Formula  Space group  expt.  Method  Result
Na5Hg3  P63/mcm  -  DFT-r2SCAN  share of sunlight that a flat surface absorbs 22 %; plasmonic quality −ε1/ε2 at 633 nm 1.76; reflectance at 633 nm 78 %; transmittance of daylight through a film 10 nm thick 47 %; contrast of the reflectance between polarisations at 633 nm 10 points; ratio of the second-greatest to the greatest of the three principal plasma energies 0.74
LiCu2Sn  P63/mmc  -  DFT-PBE  volume 16 Å³/atom
Pd2YGe2  No. 139  -  DFT-r2SCAN  formation energy -0.8 eV/atom
Ruddlesden-Popper Sr2TiO4  I4/mmm  density 4.7 g/cm³  DFT-r2SCAN  density 5.01 g/cm³; energy above competing phases -11 meV/atom; cohesive energy 6.15 eV/atom
elpasolite cesium lithium lanthanum chloride  -  -  r2SCAN+rVV10  net magnetic moment 0.0 μB/atom
LiCuH3  Pm-3m  -  PBEsol with the coupling to phonons  Sommerfeld coefficient γ 2.12 mJ/(mol K²)
NiBa2O3  No. 71  -  DFT-r2SCAN  calculated least direct gap 0.50 eV
Na2Pt3Se  R-3m  -  DFT-PBEsol  volume 18 Å³/atom
OsReNdB2  No. 22  -  DFT-r2SCAN  density 11.80 g/cm³; energy above competing phases 94 meV/atom; states at Fermi level 0.47 per eV per atom
Rb6Hg3Ge4O12  P1  -  r2SCAN with independent particles and HSE06's gap, at 589 nm  birefringence at 589 nm, if that lies below the direct gap 0.187; refractive index at 589 nm, if that lies below the direct gap 1.93
SnNa2P2  No. 36  -  G0W0 from r2SCAN (with r2SCAN's spin-orbit coupling added)  calculated least direct gap by G0W0 with spin-orbit coupling 1.10 eV; calculated excess of the least direct gap over the band gap by G0W0 with spin-orbit coupling 0.00 eV
ThSbS  Immm  -  DFT-r2SCAN  density 7.66 g/cm³; energy above competing phases 35 meV/atom; cohesive energy 5.39 eV/atom; states at Fermi level 0.12 per eV per atom
Sr2Ag2Te  R-3m  -  r2SCAN+rVV10  spin polarisation of the current, negative for the minority spin 0.0 %; root-mean-square Fermi velocity 6.63 10⁵ m/s; lowest plasma frequency of any direction 2.40 eV; resistivity times mean free path 30.1 10⁻¹⁶ Ω m²; resistivity times mean free path, along the best axis 23.9 10⁻¹⁶ Ω m²; resistivity times mean free path, along the worst axis 62.1 10⁻¹⁶ Ω m²
PbSb2O6-type strontium metaantimonate  No. 162  -  DFT-r2SCAN  density-of-states mass of the electrons 0.43 mₑ; electron mass in the lightest direction 0.38 mₑ; electron mass in the heaviest direction 0.57 mₑ; electrons' distance to the next band at their edge 3.00 eV; density-of-states mass of the holes 8.47 mₑ; hole mass in the lightest direction 3.08 mₑ
Hg6LuLi  No. 187  -  DFT-r2SCAN  density 12.99 g/cm³; energy above competing phases 0 meV/atom; cohesive energy 1.35 eV/atom; states at Fermi level 0.36 per eV per atom
BeCaSiO4  No. 82  -  r2SCAN+rVV10  volume 11 Å³/atom